DFT-PBE gives Sn substituting for Sb in CrSb2 (Pnnm) (1 in 16) (remark: not the ground state) a density of states within about 0.4 eV of the Fermi level of 0.480 states/eV per atom, a spin polarisation near the Fermi level of -7.43 %, a net spin moment of the cell of 23.46 μB and a largest spin moment on one atom of 2.917 μB. DFT (LDA) predicts that Bi_Si in HfNi2Si2 (No. 139) (1 out of 10) (remark: doubtful: it includes the strain energy of another functional's geometry) has a substitution energy of 3.4 eV. DFT (LDA) predicts that the (110) surface plane of sinoite (disilicon dinitride oxide) (4.7 Å thick layer) has an ionization potential of 7.0 eV. DFT-PBEsol predicts that H_C in Si4GeC3 (No. 215) (8.33% H doping) has a density of states within about 0.4 eV of the Fermi level of 0.070 states/eV per atom. DFT-PBE predicts that the (110) surface plane of CsCl-type LiAg (9.0 Å thick layer) has a surface energy of 0.6 J/m2. DFT-PBEsol gives TiNbCN (No. 123) a bulk modulus of 308 GPa. DFT-PBEsol predicts that B2TaNbO8 (No. 119) has a volume of 9 Å³/atom. DFT-PBEsol predicts that neutral Si_i in CdSiMoO6 (No. 149) (27-atom host supercell) (remark: doubtful) has a net spin moment of the cell of 4 μB and a largest spin moment on one atom of 1.057 μB. DFT-r2SCAN gives copper tantalum telluride (No. 215) a computed band gap of 1.2 eV. DFT-PBEsol gives the (110) surface of PdNiGeSi (Pmm2) (7.0 Å film) a density of states within about 0.2 eV of the Fermi level of 0.339 states/eV per atom. DFT-PBE gives C_Si in Sn7Si (No. 215) (1 out of 4) a density of states within about 0.4 eV of the Fermi level of 0.120 states/eV per atom. PBE+D3(BJ) gives a 2D sheet of yttrium chloride (No. 12) (1L) a hole mass (harmonic mean over directions) of 1.602 m_e. DFT-PBEsol gives neutral Ni_i in nickel(II) sulfide (No. 164) (supercell size: 36 atoms, chemical potential limit: Ni-rich) a formation energy of 1.0 eV. PET-OMat-S+D3(BJ) (machine-learned potential) predicts that neutral C_Si (site 3 of 3) in 6H-silicon carbide (supercell size: 48 atoms, chemical potential limit: C-rich) has a formation energy of 3.2 eV. HSE06@PBE predicts that a 2D sheet of CdI2-type magnesium iodide (1L) has a computed smallest direct gap of 5.058 eV. SCAN predicts that Hf5ScFeSb2 (No. 38) has a density of states within about 0.4 eV of the Fermi level of 0.646 states/eV per atom and an energy of mixing from Sc6FeSb2 and Hf6FeSb2 in the P-62m structure of 27.04 meV/atom. DFT-PBE gives InGaAl2P4 (No. 8) a lattice constant a of 14.73 Å, a lattice constant b of 3.959 Å, a lattice constant c of 13.73 Å and a β of the conventional cell of 117.8 °. DFT (LDA) gives a 2D sheet of copper(II) selenide (No. 129) (4 layers thick) a density of states within about 0.2 eV of the Fermi level of 0.666 states/eV per atom. PET-OMat-S (machine-learned potential) gives BaMg2Tl (No. 225) a bulk modulus of 22 GPa. PBE+D3(BJ) gives the (11-20) surface of InGaNAs (P3m1) (3.7 Å film) an electron affinity of 3.2 eV. DFT (LDA) gives InGa2Sb3 (No. 119) a lattice constant a of 4.381 Å, a lattice constant c of 18.58 Å, a density of 5.769 g/cm³, a mean distance to the nearest neighbour of 2.661 Å and a shortest distance between two atoms of 2.639 Å. DFT-PBEsol gives neutral V_Ti in titanium nitride (32-atom host supercell) a mean outward shift of the defect site's first shell of neighbours of 0.035 Å and a largest shift of a host atom of 0.060 Å. HSE06@PBE gives the (11-20) surface plane of CdZnSe2 (No. 156) (6.1 Å thick layer) an ionization potential of 6.4 eV. DFT-PBEsol predicts that Al_Ge (next to 2 Se and 1 Te) in a sheet of Ge4Se3Te (1 out of 16) (remark: doubtful: the k-mesh, or the interpolation on it, may be too coarse) has a computed widest gap near the Fermi level of 0.287 eV and a computed gap between filled and empty levels of 0.000 eV. DFT-r2SCAN gives Ti_Hf in HfZrN2 (No. 164) (1 out of 8) a lattice constant a of 3.149 Å, a lattice constant c of 10.88 Å, a mean distance from the doped site to its 6 nearest neighbours of 2.242 Å and a change in volume per atom of -0.901 %. DFT (LDA) gives neutral V_S (site 6 of 6) in WMoS3Se (No. 156) (relative to the pure elements, supercell of 36 atoms) (remark: doubtful: it includes the strain energy of another functional's geometry) a formation energy of 3.6 eV. rev-vdW-DF2 gives monoclinic germanium arsenide a volume of 23 Å³/atom. PET-OMAD-S (machine-learned potential) gives ZrSi2N4 (No. 74) a formation energy of -1.0 eV/atom. PBE+D3(BJ) predicts that TaZrTe4 (No. 10) has a mean distance from Te to its 3 nearest neighbours of 2.836 Å. DFT-r2SCAN gives neutral V_Si (site 5 of 5) in NbW2GeSi5 (No. 8) (27-atom host supercell) a mean outward shift of the defect site's first shell of neighbours of -0.016 Å and a largest shift of a host atom of 0.117 Å. DFT-PBE gives Sn_In in InAuSb2 (No. 160) (1 out of 7) a density of states within about 0.4 eV of the Fermi level of 0.599 states/eV per atom. AM05 predicts that neutral V_O (5-fold site) in BST50 (No. 160) (relative to the pure elements, supercell of 30 atoms) (remark: doubtful: it includes the strain energy of another functional's geometry) has a formation energy of 5.3 eV.